## non-crystalline InGaZnO₄ formed by cooling at 270 kelvin per picosecond, In atom (neighbours O at 2.04, 2.08, 2.09, 2.12 and 2.21 Å; nearest metal Zn at 2.92 Å; 3.35 Å from the defect) at interstitial H (charge 0; as H on metal; nearest metals Zn at 1.7 Å, Ga at 2.4 Å, Zn at 2.5 Å, Ga at 2.8 Å and In at 3.0 Å)
DFT-r2SCAN results
remark: a learned potential made the glass; the structure isn't a minimum in HSE06; this form is never the stable one in HSE06
s-projected atomic spin population (PAW sphere): -0.002 electrons
spin-up minus spin-down p occupancy of the atom's PAW sphere: -0.001 electrons
spin-up minus spin-down d occupation in the atom's PAW sphere: 0.001 electrons